[rev-vdW-DF2] cyclic adsorbate cyclo[C(CH2CH3)CH2CH2CH2CH2CH] on a Ru(0001) slab (remark: this method missed its lab check on binding energies): harmonic free energy of adsorption at 10 Pa (200 °C) = -0.26 eV, harmonic free energy of adsorption at 10 Pa (300 °C) = 0.03 eV, harmonic free energy of adsorption at 10 Pa (400 °C) = 0.31 eV
[RPBE//rev-vdW-DF2] SiH3CH3/Ti5Si3(0001) with mixed Si/Ti termination (remark: the same calculation in rev-vdW-DF2 missed its lab check on binding energies; its magnetic state may differ from rev-vdW-DF2's; the program warned about an electronic state): harmonic free energy of adsorption at 10 Pa (200 °C) = -0.40 eV, harmonic free energy of adsorption at 10 Pa (300 °C) = -0.14 eV, harmonic free energy of adsorption at 10 Pa (400 °C) = 0.12 eV
[optB88-vdW//rev-vdW-DF2] SiF3CH3* on Si-terminated C54-TiSi2(111) (remark: the same calculation in rev-vdW-DF2 missed its lab check on binding energies): harmonic free energy of adsorption at 10 Pa (200 °C) = 0.78 eV, harmonic free energy of adsorption at 10 Pa (300 °C) = 1.00 eV, harmonic free energy of adsorption at 10 Pa (400 °C) = 1.22 eV
[r²SCAN+rVV10//rev-vdW-DF2] C2H4 adsorbed on Al-terminated Al3Ti(110) (remark: the same calculation in rev-vdW-DF2 missed its lab check on binding energies): harmonic free energy of adsorption at 10 Pa (200 °C) = 0.69 eV, harmonic free energy of adsorption at 10 Pa (300 °C) = 0.95 eV, harmonic free energy of adsorption at 10 Pa (400 °C) = 1.20 eV
[RPBE//rev-vdW-DF2] IrCl(CO)3(ads) on IrSi(011) (b < a < c setting) with outermost Si layer (remark: the same calculation in rev-vdW-DF2 missed its lab check on binding energies; some starts fell apart, so it may be short-lived): harmonic free energy of adsorption at 10 Pa (200 °C) = -0.16 eV, harmonic free energy of adsorption at 10 Pa (300 °C) = 0.12 eV, harmonic free energy of adsorption at 10 Pa (400 °C) = 0.40 eV
[r²SCAN+rVV10//rev-vdW-DF2] SiF3I adsorbed on Si-terminated MnP-type RhSi(011) (axes b < a < c) (remark: the same calculation in rev-vdW-DF2 missed its lab check on binding energies): harmonic free energy of adsorption at 10 Pa (200 °C) = 0.71 eV, harmonic free energy of adsorption at 10 Pa (300 °C) = 0.95 eV, harmonic free energy of adsorption at 10 Pa (400 °C) = 1.18 eV
[RPBE//rev-vdW-DF2] AlH2(acac) adsorbed on Al/Ir-terminated IrAl(110), acac: acetylacetonate (remark: the same calculation in rev-vdW-DF2 missed its lab check on binding energies; a bond is so stretched that an adsorbate may be little more than its pieces): harmonic free energy of adsorption at 10 Pa (200 °C) = -1.41 eV, harmonic free energy of adsorption at 10 Pa (300 °C) = -1.14 eV, harmonic free energy of adsorption at 10 Pa (400 °C) = -0.86 eV
[RPBE//rev-vdW-DF2] MoOCl adsorbate on a Mo/Si-terminated (110) slab of tetragonal MoSi2 (remark: the same calculation in rev-vdW-DF2 missed its lab check on binding energies): harmonic free energy of adsorption at 10 Pa (200 °C) = -2.60 eV, harmonic free energy of adsorption at 10 Pa (300 °C) = -2.30 eV, harmonic free energy of adsorption at 10 Pa (400 °C) = -2.01 eV
[r²SCAN+rVV10//rev-vdW-DF2] CH2CCH2 adsorbed on Al-terminated θ-CuAl2(001) (remark: the same calculation in rev-vdW-DF2 missed its lab check on binding energies): harmonic free energy of adsorption at 10 Pa (200 °C) = -1.09 eV, harmonic free energy of adsorption at 10 Pa (300 °C) = -0.81 eV, harmonic free energy of adsorption at 10 Pa (400 °C) = -0.54 eV
[rev-vdW-DF2] Mo(CH2CHCH2)Cp(CO)2 adsorbed on Mo(110) (remark: this method missed its lab check on binding energies): harmonic free energy of adsorption at 10 Pa (200 °C) = -3.71 eV, harmonic free energy of adsorption at 10 Pa (300 °C) = -3.37 eV, harmonic free energy of adsorption at 10 Pa (400 °C) = -3.04 eV
[rev-vdW-DF2] Al(CH3)3/RuAl(100) (Al-terminated) (remark: this method missed its lab check on binding energies): harmonic free energy of adsorption at 10 Pa (200 °C) = -0.02 eV, harmonic free energy of adsorption at 10 Pa (300 °C) = 0.27 eV, harmonic free energy of adsorption at 10 Pa (400 °C) = 0.56 eV
[optB88-vdW//rev-vdW-DF2] cyclo[C(CH3)CH2CH2CH2CH] adsorbed on Ir(111) (remark: the same calculation in rev-vdW-DF2 missed its lab check on binding energies): harmonic free energy of adsorption at 10 Pa (200 °C) = -0.02 eV, harmonic free energy of adsorption at 10 Pa (300 °C) = 0.27 eV, harmonic free energy of adsorption at 10 Pa (400 °C) = 0.56 eV
[rev-vdW-DF2] cyclo[CH2CH2CH2CH2CH2] adsorbed on Mo/N-terminated β-Mo2N(001) (remark: this method missed its lab check on binding energies): harmonic free energy of adsorption at 10 Pa (200 °C) = 0.52 eV, harmonic free energy of adsorption at 10 Pa (300 °C) = 0.77 eV, harmonic free energy of adsorption at 10 Pa (400 °C) = 1.00 eV
[optB88-vdW//rev-vdW-DF2] CH3Br* on γ-TiAl(110) with Al termination (remark: the same calculation in rev-vdW-DF2 missed its lab check on binding energies): harmonic free energy of adsorption at 10 Pa (200 °C) = 0.64 eV, harmonic free energy of adsorption at 10 Pa (300 °C) = 0.85 eV, harmonic free energy of adsorption at 10 Pa (400 °C) = 1.05 eV
[optB88-vdW//rev-vdW-DF2] AlH2(CF3COCHCOCF3) adsorbate on the (111) facet of Rh, hfac: hexafluoroacetylacetonate (remark: the same calculation in rev-vdW-DF2 missed its lab check on binding energies; some starts fell apart, so it may be short-lived): harmonic free energy of adsorption at 10 Pa (200 °C) = -1.49 eV, harmonic free energy of adsorption at 10 Pa (300 °C) = -1.17 eV, harmonic free energy of adsorption at 10 Pa (400 °C) = -0.86 eV
[optB88-vdW//rev-vdW-DF2] SiH3N(CH3)2 adsorbed on Ni-terminated δ-Ni2Si(100) (axes b < a < c) (remark: the same calculation in rev-vdW-DF2 missed its lab check on binding energies; some starts fell apart, so it may be short-lived): harmonic free energy of adsorption at 10 Pa (200 °C) = -0.71 eV, harmonic free energy of adsorption at 10 Pa (300 °C) = -0.41 eV, harmonic free energy of adsorption at 10 Pa (400 °C) = -0.12 eV
[rev-vdW-DF2] Si2Cl6 adsorbed on Si-terminated NiSi2(111) (remark: this method missed its lab check on binding energies): harmonic free energy of adsorption at 10 Pa (200 °C) = 0.82 eV, harmonic free energy of adsorption at 10 Pa (300 °C) = 1.08 eV, harmonic free energy of adsorption at 10 Pa (400 °C) = 1.33 eV
[r²SCAN+rVV10//rev-vdW-DF2] CH4 adsorbed on Si-terminated ZrSi2(021) (axes c < a < b) (remark: the same calculation in rev-vdW-DF2 missed its lab check on binding energies): harmonic free energy of adsorption at 10 Pa (200 °C) = 0.66 eV, harmonic free energy of adsorption at 10 Pa (300 °C) = 0.80 eV, harmonic free energy of adsorption at 10 Pa (400 °C) = 0.95 eV
[rev-vdW-DF2] Mo((CH3)3CN)2(N(CH3)2)2 adsorbed on Si-terminated Mo5Si3(110) (remark: this method missed its lab check on binding energies; some starts fell apart, so it may be short-lived): harmonic free energy of adsorption at 10 Pa (200 °C) = -0.37 eV, harmonic free energy of adsorption at 10 Pa (300 °C) = 0.01 eV, harmonic free energy of adsorption at 10 Pa (400 °C) = 0.38 eV
[optB88-vdW//rev-vdW-DF2] Al(CH3CH(CH2)CH3)I2 adsorbate on Al3Ta(110) with Al termination (remark: the same calculation in rev-vdW-DF2 missed its lab check on binding energies): harmonic free energy of adsorption at 10 Pa (200 °C) = -0.89 eV, harmonic free energy of adsorption at 10 Pa (300 °C) = -0.60 eV, harmonic free energy of adsorption at 10 Pa (400 °C) = -0.31 eV
[RPBE//rev-vdW-DF2] MoO2I2/Mo3Si(110) (Si-terminated) (remark: the same calculation in rev-vdW-DF2 missed its lab check on binding energies): harmonic free energy of adsorption at 10 Pa (200 °C) = -0.27 eV, harmonic free energy of adsorption at 10 Pa (300 °C) = 0.04 eV, harmonic free energy of adsorption at 10 Pa (400 °C) = 0.34 eV
[optB88-vdW//rev-vdW-DF2] SiF3N(CH3)2/CoSi(100) with mixed Co/Si termination (remark: the same calculation in rev-vdW-DF2 missed its lab check on binding energies): harmonic free energy of adsorption at 10 Pa (200 °C) = 0.44 eV, harmonic free energy of adsorption at 10 Pa (300 °C) = 0.72 eV, harmonic free energy of adsorption at 10 Pa (400 °C) = 1.00 eV
[r²SCAN+rVV10//rev-vdW-DF2] CH3C(CH2)CCH adsorbed on Ru/Si-terminated CsCl-type RuSi(110) (remark: the same calculation in rev-vdW-DF2 missed its lab check on binding energies): harmonic free energy of adsorption at 10 Pa (200 °C) = -1.15 eV, harmonic free energy of adsorption at 10 Pa (300 °C) = -0.83 eV, harmonic free energy of adsorption at 10 Pa (400 °C) = -0.51 eV
[RPBE//rev-vdW-DF2] H2O adsorbed on the (010) surface of ScSi with mixed Sc/Si termination (lattice parameters c < a < b) (remark: the same calculation in rev-vdW-DF2 missed its lab check on binding energies): harmonic free energy of adsorption at 10 Pa (200 °C) = 0.55 eV, harmonic free energy of adsorption at 10 Pa (300 °C) = 0.76 eV, harmonic free energy of adsorption at 10 Pa (400 °C) = 0.97 eV